When AsCdSbSn (I212121) is calculated with r²SCAN+rVV10, the interband ε2 at 0.5 eV is 3.4, the interband ε2 at 0.75 eV is 3.6, the interband ε2 at 1 eV is 4.3, the interband ε2 at 1.25 eV is 7.2, the interband ε2 at 1.5 eV is 14 and the interband ε2 at 2 eV is 11.
When IrNiRu (Imm2) is calculated with DFT (r2SCAN), the ρλ along the worst axis is 8.02 ×10⁻¹⁶ Ω m².
When La5In2Ge2 (Cmce) is calculated with DFT (r2SCAN), the ⟨q_Bader⟩(La) is 1.24 e, the ⟨q_Bader⟩(In) is -1.44 e and the ⟨q_Bader⟩(Ge) is -1.66 e.
When Y2Ag2Au (I4/mmm) is calculated with DFT (r2SCAN), the reflectance trough wavelength is 450 nm and the reflectivity at the dip wavelength is 41 %.
When Ca2N2Ni (I4/mmm) is calculated with DFT (r2SCAN), the CBM effective mass is 3.70 m_e.
We ran DFT (r2SCAN) on RhSc3Zr (C2/m) and found that its electron occupation of the 3d subshell per scandium atom is 1.8, its occupied Sc 3d band centre relative to EF is -1.52 eV, its electron occupation of the 4d subshell per zirconium atom is 3.3, its occupied Zr 4d band centre relative to EF is -1.02 eV, its electron occupation of the 4d subshell per rhodium atom is 8.4 and its occupied Rh 4d band centre relative to EF is -2.90 eV.
We ran DFT (r2SCAN) on B2PuRe (Pnma) and found that its size of the spin moment per plutonium atom with spin-orbit interaction included is 3.91 μ_B.
We ran DFT (r2SCAN) on CaGa3Pt (Cmcm) and found that its density of states at the Fermi level with spin-orbit coupling is 0.24 per eV per atom.